Simulation summary

When stannite Ag2ZnGeS4 is calculated with DFT-PBEsol, the θD^el is 259.7 K.

When Y3NiAl5 (P-62m) is calculated with DFT-PBEsol, the ρ(300 K) is 24.7 μΩ·cm.

We ran WC on IrNiCu (P3m1) and found that its net spin moment is 0.20 μB per atom.

When Mg3Cu2Tl (P4/mmm) is calculated with DFT-r2SCAN, the E_form is -0.04 eV/atom.